Simulation summary

* Y2PdCdSn4 (P4/mmm, #123): PET-OMat-S (machine-learned potential) energy of formation -0.56 eV per atom
* LaYV2O6 (P-3m1): PBEsol energy of formation -2.80 eV per atom
* In2GaAlS6 (Cm): MACE-MPA-0+D3(BJ) (machine-learned potential) energy of formation -0.79 eV per atom
* Sr2TaSnO6 (P4/mmm): LAK (remark: doubtful: it includes the strain energy of another functional's geometry) energy of formation -2.80 eV per atom
* cubic Mg2Ge: r2SCAN energy of formation -0.35 eV per atom [lab value: formation enthalpy -115 kJ/mol]
* GeSb2Se4 (R3m, #160): LDA (remark: doubtful: it includes the strain energy of another functional's geometry) energy of formation -0.22 eV per atom
* Cs3TbV2O8 (P2_1/m, #11): PBE+U energy of formation -2.72 eV per atom
* Na2Ta2O3S3 (R3, #146): r2SCAN energy of formation -1.84 eV per atom
* In2GaAlSb4 (Cm): PET-OMat-S (machine-learned potential) energy of formation -0.11 eV per atom
* Sr2InNbO6 (P4/mmm, #123): SevenNet-0 (machine-learned potential) energy of formation -2.52 eV per atom
* Tb3Mn4Ge2Si2 (Immm, #71): PBE energy of formation -0.41 eV per atom
* ordered Sn0.25Si0.75O2 (C2, #5): SevenNet-0 (machine-learned potential) energy of formation -2.46 eV per atom
* ordered Hf0.5Zr0.5O2 (Cmmm, #65): PBE (remark: doubtful: it includes the strain energy of another functional's geometry) energy of formation -3.49 eV per atom
* Ga6N5As (R32, #155): r²SCAN+rVV10 energy of formation -0.11 eV per atom
* InB2N3 (C2/m, #12): rev-vdW-DF2 (remark: doubtful: the cells may differ in a second way, such as a distortion that only some of them made, so their differences needn't come from the stated change) energy of formation -0.48 eV per atom
* ZnBC (P-6m2, #187): MACE-MPA-0 (machine-learned potential) energy of formation 0.22 eV per atom
* CuPF4 (R-3m): PBE energy of formation -1.30 eV per atom
* TiYAl2O6 (R32, #155): SevenNet-l3i5 (machine-learned potential) energy of formation -2.96 eV per atom
* SnGeSi (Imma, #74): RPBE energy of formation 0.12 eV per atom
* Ti3SiC4 (P-43m): r²SCAN+SOC energy of formation -0.24 eV per atom
* Ti2Ru4PtAl3 (R3m): PBEsol (remark: doubtful: it includes the strain energy of another functional's geometry) energy of formation -0.83 eV per atom
* ordered RuGe0.25Si0.75 (P2_1, #4): AM05 (remark: doubtful: it includes the strain energy of another functional's geometry) energy of formation -0.61 eV per atom
* Sr3NbHf2O9 (P4/mmm, #123): SevenNet-l3i5 (machine-learned potential) energy of formation -3.15 eV per atom
* LaVTe4 (P2/m, #10): PET-OMat-S (machine-learned potential) (remark: doubtful: it includes the strain energy of another functional's geometry) energy of formation -0.63 eV per atom
* W4Se5Te3 (P3m1): SevenNet-0+D3(BJ) (machine-learned potential) energy of formation -0.44 eV per atom
* Pb4S2SeTe (Cmmm, #65): LDA (remark: doubtful: it includes the strain energy of another functional's geometry) energy of formation -0.48 eV per atom
* Sn2GeSi4 (R3m): PBE energy of formation 0.16 eV per atom
* Hf2TiMoSi4 (Pmmm): PW91 (remark: doubtful: it includes the strain energy of another functional's geometry) energy of formation -0.33 eV per atom
* SiSeH2 (P4/mmm, #123): rev-vdW-DF2 energy of formation 0.25 eV per atom
* W5SnSi9 (Fmm2): PET-OMat-S (machine-learned potential) energy of formation -0.18 eV per atom
* WMo3S6Te2 (Imm2, #44): rev-vdW-DF2 energy of formation -0.79 eV per atom
* Ge2Bi2STe4 (Cm, #8): LDA energy of formation -0.11 eV per atom